Simulation summary

Formula	Space group	System	Theory	Remark	Result
Zn3AsBr2I	Pm	Se substituting for I, 1 in 4	PBEsol+D3	-	calculated maximum gap around the Fermi energy 1.165 eV; calculated E_LUMO − E_HOMO 0.000 eV
Ac2SH4	R-3m	neutral S vacancy, supercell of 49 atoms	r2SCAN	-	calculated maximum gap around the Fermi energy 1.862 eV; calculated E_LUMO − E_HOMO 0.972 eV
ZnAl2SeTe3	P1	neutral Se antisite on the Al site (site 1 of 2), supercell of 35 atoms	HISS	doubtful	calculated maximum gap around the Fermi energy 0.898 eV
Sr2ZnO2I2	-	free-standing 2D crystal	r2SCAN+D4	-	calculated maximum gap around the Fermi energy 2.170 eV; calculated E_LUMO − E_HOMO 2.170 eV